Computed values

According to HSE, a S-vacancy complex (S(Si)–Va(Si)) in Si-I (charge -1, spin 1/2, about Cs symmetry, nucleus: Si with 3 Si at 2.36 to 2.43 Å, with the most spin, mean of 2 alike) (remark: sensitive to the k-mesh; rough, as it's sensitive to the k-mesh; the isotropic part lacks core polarization) has a smallest-magnitude principal value of the ²⁹Si hyperfine tensor of -494 MHz, a ²⁹Si hyperfine parameter A_2 (principal values ordered by magnitude) of -500 MHz and a silicon-29 hyperfine interaction along the principal axis of strongest coupling of -557 MHz.